compound  space group  case  method  remark  surface formation energy [J/m2]
PdBeSe2(101) surface  P42/mmc  -  r2SCAN  may be polar  0.8
Os3Nd2CaSi9(311) surface  Fmm2  -  r2SCAN  -  1.5
Pt3Mg(01-12) surface  R-3m  -  r2SCAN  perhaps lowered by a distortion  1.2
AlNiSc(20-21) surface  P-62m  non-spin-polarized  r2SCAN  -  1.7
Ga8PbSr3S16(211) surface  Fddd  -  r2SCAN  -  0.5
Bi3PbIn4(110) surface  I4/mcm  -  r2SCAN+rVV10  -  0.6
WTi4Ge5Sb5(001) surface  P4/nmm  -  r2SCAN  -  0.7
RuMo2Ti2(107) surface  I4/mmm  -  r2SCAN  -  2.9